formula & system & theory & shortest bond from adsorbate W to surface H [Å] & largest change in W–Cl bond distance upon adsorption [Å] \\
\hline
adsorbed WCl5 on Si(110):H with every surface Si site bearing one H & associative (non-dissociative) adsorption at 0.80 nm⁻² & r2SCAN+rVV10 & 2.22 & 0.097 \\